[DFT-PBEsol] WMo intermetallic, (111)-oriented film, about 7 Å thick, with Ta for the outermost W: density of states within about 0.2 eV of the Fermi level = 0.738 states/eV per atom
[DFT-PBEsol] AgAl5 intermetallic (No. 164): density of states within about 0.2 eV of the Fermi level = 0.400 states/eV per atom
[WC] Rh2CoAl intermetallic, (11-20)-oriented film, about 8 Å thick, with Pt for the outermost Al: density of states within about 0.2 eV of the Fermi level = 1.326 states/eV per atom, spin polarisation near the Fermi level = -17.88 %, largest spin moment on one atom = 1.743 μB
[SOGGA] MoPd2 intermetallic (No. 63), (001) surface plane, 11.1 Å film: density of states within about 0.2 eV of the Fermi level = 0.827 states/eV per atom
[DFT-HSE06] inverse Heusler Fe2NiGa, (110) surface plane, 4.0 Å film (remark: doubtful): density of states within about 0.2 eV of the Fermi level = 0.308 states/eV per atom, spin polarisation near the Fermi level = 24.36 %
[DFT-PBEsol] MgScCu2 intermetallic (No. 225), (110) surface plane, 6.7 Å film: density of states within about 0.2 eV of the Fermi level = 0.716 states/eV per atom
[BLYP] WMo2Al8 intermetallic (No. 12), (100) surface plane, 4.5 Å film: density of states within about 0.2 eV of the Fermi level = 0.603 states/eV per atom
[DFT-r2SCAN] V4N2PAs (No. 187), (11-20) surface plane, 4.5 Å film: density of states within about 0.2 eV of the Fermi level = 0.680 states/eV per atom
[DFT-HSE06] Au2ZnAl2 intermetallic (No. 59), (010) surface plane, 8.7 Å film: density of states within about 0.2 eV of the Fermi level = 0.295 states/eV per atom
[DFT (LDA)] YRh2Zn4 intermetallic (No. 136), (100) surface plane, 14.7 Å film: density of states within about 0.2 eV of the Fermi level = 0.377 states/eV per atom
[DFT-HSE06] TaMo2CN2 (No. 187), (11-20) surface plane, 4.3 Å film: density of states within about 0.2 eV of the Fermi level = 0.440 states/eV per atom
[DFT-r2SCAN] Bi2Pd intermetallic (No. 225), (110) surface plane, 7.2 Å film: density of states within about 0.2 eV of the Fermi level = 0.427 states/eV per atom
[DFT-PBEsol] Mg2Ga (P63/mmc), (0001) surface, 21.6 Å film: density of states within about 0.2 eV of the Fermi level = 0.379 states/eV per atom
[DFT-HSE06] hexagonal close-packed Sn, (11-20) surface plane, 6.7 Å film (remark: doubtful): density of states within about 0.2 eV of the Fermi level = 0.299 states/eV per atom
[DFT-r2SCAN] ScHf3C2S2 (No. 156): density of states within about 0.2 eV of the Fermi level = 0.312 states/eV per atom
[DFT-HSE06] Ti3Pd3Ge2Si, (10-10)-oriented film, about 11 Å thick (on the ordered crystal's own axes), with Ta for the outermost Ge: density of states within about 0.2 eV of the Fermi level = 0.694 states/eV per atom
[r2SCAN+D3(BJ)] CaPd2Sn intermetallic (No. 59): density of states within about 0.2 eV of the Fermi level = 0.381 states/eV per atom
[DFT-r2SCAN] strontium nickel phosphide SrNi4P2 (No. 136), (001) surface plane, 8.7 Å film: density of states within about 0.2 eV of the Fermi level = 0.852 states/eV per atom
[DFT-PBEsol] titanium vanadium silicide Ti2VSi6 (No. 21), (001) surface plane, 19.4 Å film: density of states within about 0.2 eV of the Fermi level = 0.460 states/eV per atom
[DFT-PBEsol] NbRuNiAl intermetallic (No. 119): density of states within about 0.2 eV of the Fermi level = 0.675 states/eV per atom, mean Fermi velocity = 2.398 10⁵ m/s, shear modulus (Hill average) = 66.49 GPa, Young's modulus (Hill average) = 181.0 GPa, elastic constant C11 = 254.3 GPa, elastic constant C12 = 190.5 GPa
[HISS] ZrCd intermetallic (No. 129), (110) surface plane, 8.7 Å film: density of states within about 0.2 eV of the Fermi level = 0.588 states/eV per atom
[r2SCAN+D3(BJ)-ATM] lithium barium ruthenium oxide LiBa2RuO6 (No. 225): density of states within about 0.2 eV of the Fermi level = 0.441 states/eV per atom, spin polarisation near the Fermi level = 90.08 %, largest spin moment on one atom = 0.603 μB
[DFT-r2SCAN] magnesium lanthanum iridium germanide MgLaIr2Ge2 (No. 164): density of states within about 0.2 eV of the Fermi level = 0.644 states/eV per atom
[DFT-HSE06] Zr2RuZn (P4/mmm), (110) surface, 6.9 Å film: density of states within about 0.2 eV of the Fermi level = 0.537 states/eV per atom
[HSEsol] HfCu2 (P6/mmm): density of states within about 0.2 eV of the Fermi level = 0.335 states/eV per atom, mean Fermi velocity = 5.698 10⁵ m/s
[DFT-HSE06] yttrium carbide Y3C, (11-20)-oriented film, about 7 Å thick, with Lu for the outermost Y: density of states within about 0.2 eV of the Fermi level = 0.509 states/eV per atom
[DFT-HSE06] TiPd7 intermetallic (No. 139): density of states within about 0.2 eV of the Fermi level = 0.494 states/eV per atom
[DFT-r2SCAN] ZrNbCGe (No. 164), (11-20) surface plane, 8.1 Å film: density of states within about 0.2 eV of the Fermi level = 0.497 states/eV per atom
[r2SCAN+SOC] IrAl2 intermetallic (No. 189), (10-10) surface plane, 6.1 Å film (remark: doubtful): density of states within about 0.2 eV of the Fermi level = 0.439 states/eV per atom
[DFT-r2SCAN] Fe3CoPt4 intermetallic (No. 123), (110) surface plane, 7.6 Å film: density of states within about 0.2 eV of the Fermi level = 0.832 states/eV per atom, spin polarisation near the Fermi level = -59.27 %, largest spin moment on one atom = 3.465 μB
[r2SCAN+SOC] HfCuZn intermetallic (No. 187), (11-20) surface plane, 8.6 Å film: density of states within about 0.2 eV of the Fermi level = 0.928 states/eV per atom
[HSE12s] MgScAu2 intermetallic (No. 225), (110) surface plane, 14.0 Å film: density of states within about 0.2 eV of the Fermi level = 0.470 states/eV per atom